First-principles data

According to PBEsol ΔSCF on r²SCAN+rVV10 geometries, a surface Ru atom (bonded to 2 H and 9 Ru; level with the adsorbate-free surface's top heavy atom) beside reacted Sn(NMe2)4 (split into C6H18N3Sn (on Ru) and C2H7N (with H from the slab, with no bond to the surface)) on Ru(0001)-(1×1)-H with H in all fcc hollows (coverage 0.99 per nm²) (remark: its lab check passed, but had no case like this; other products may be lower) has a Ru 3d5/2 core-level binding energy relative to EF (calibrated against one experimental peak) of 279.71 eV and a ΔEB(Ru 3d5/2) relative to the substrate line of -0.29 eV.

At the RPBE ΔSCF on r²SCAN+rVV10 geometries level, a surface Ru atom (bonded to 6 Al and 4 Ru, and to 2 Cl of the adsorbate; 0.2 Å above the adsorbate-free surface's top heavy atom) beside reacted InCl3 (split into ClIn (on Ru) and 2 × Cl (on Al and Ru)) on clean RuAl(110) (coverage 1.00 per nm²) (remark: its lab check passed, but had no case like this; its calibration, in a metal, may not carry over; other products may be lower) shows a Ru 3d5/2 core-level binding energy relative to EF (calibrated against one experimental peak) of 278.89 eV.